First-principles data

tetragonal CsKNO$_{8}$Br (I$\bar{4}$m2) by LDA (remark: doubtful: the average over energy may be far from the value at the Fermi level itself, and can even change the other way) => DOS within ~0.4 eV of E$_{F}$ 0.624 states/eV per atom
trigonal RuCu$_{9}$Al$_{2}$ (P$\bar{3}$m1) by r²SCAN+rVV10 => DOS within ~0.4 eV of E$_{F}$ 0.456 states/eV per atom
RbFe2S3 (Cmcm), +1.6% uniaxial strain along [100], other dimensions held by r2SCAN => DOS within ~0.4 eV of E$_{F}$ 0.571 states/eV per atom, near-E$_{F}$ spin polarization 44.71 %, maximum local spin moment 2.277 μB
monoclinic TiTaNbN$_{3}$ (C2) by PBE => DOS within ~0.4 eV of E$_{F}$ 0.437 states/eV per atom
SbB2As3 (P-6m2) by optB88-vdW => DOS within ~0.4 eV of E$_{F}$ 0.158 states/eV per atom
trigonal BiAsPI (P3m1), 2 GPa by PBE+D3 => DOS within ~0.4 eV of E$_{F}$ 0.375 states/eV per atom
monoclinic Hg$_{4}$Cr$_{2}$As$_{3}$I$_{3}$ (Pm), (100) biaxial strain, ε$_{∥}$ = +1.5%, ε$_{⊥}$ = 0 by LDA => DOS within ~0.4 eV of E$_{F}$ 0.246 states/eV per atom, near-E$_{F}$ spin polarization 73.08 %, maximum local spin moment 4.255 μB
spinel iron thiochromite (Fd$\bar{3}$m) by PBEsol (remark: doubtful: the average over energy may be far from the value at the Fermi level itself, and can even change the other way) => DOS within ~0.4 eV of E$_{F}$ 0.498 states/eV per atom, near-E$_{F}$ spin polarization 87.22 %
monoclinic HfSiCSn (Cm), 0.5 GPa by r2SCAN => DOS within ~0.4 eV of E$_{F}$ 0.423 states/eV per atom
orthorhombic WTiO$_{4}$ (Pnc2) by PBE => DOS within ~0.4 eV of E$_{F}$ 0.647 states/eV per atom
HfZr2TiSi4 (Pm), -1% biaxial strain in the (001) plane by PBE (remark: doubtful: the average over energy may be far from the value at the Fermi level itself, and can even change the other way) => DOS within ~0.4 eV of E$_{F}$ 0.342 states/eV per atom
rhombohedral Ge$_{3}$Bi$_{2}$Te$_{6}$ (R3m), +1% isotropic strain within the (0001) plane by LDA => DOS within ~0.4 eV of E$_{F}$ 0.243 states/eV per atom, ΔE vs. the undeformed cell 1.313 meV/atom, average in-plane stress (tensile positive) 0.755 GPa
monoclinic ordered Zr$_{0.125}$Ti$_{0.875}$N (C2/m), -1% isotropic strain within the (001) plane by vdW-DF-C09 => DOS within ~0.4 eV of E$_{F}$ 0.390 states/eV per atom
orthorhombic Ta$_{2}$NbAl$_{9}$ (Fmmm) by LAK => DOS within ~0.4 eV of E$_{F}$ 0.146 states/eV per atom
monoclinic Ti$_{4}$W$_{3}$IrSi$_{8}$ (Pm) by r2SCAN => DOS within ~0.4 eV of E$_{F}$ 0.607 states/eV per atom
monoclinic MoVTi$_{2}$Se$_{8}$ (P2/m), constrained to the MoVSn$_{2}$Se$_{8}$ lattice by r2SCAN => DOS within ~0.4 eV of E$_{F}$ 0.450 states/eV per atom, near-E$_{F}$ spin polarization 58.99 %, maximum local spin moment 1.672 μB